Compound & Symmetry & Functional & Lattice constant a [Å] & Lattice constant c [Å] \\
\hline
Ag$_3$Al$_5$ & P4mm & r2SCAN & 2.863 & 15.91 \\